Computed values

[PBEsol] Sn2Pb2CGe3 [Pmm2]: lowest q = 0 optical phonon frequency ν_opt (minus sign if imaginary) = 28.61 cm-1